Simulation summary

Q: What does derived from the RPA on formation and cohesion (on PBEsol's orbitals) give for MgP2 (space group Pna2_1, No. 33)?
A: The RPA formation energy per P atom is -0.69 eV.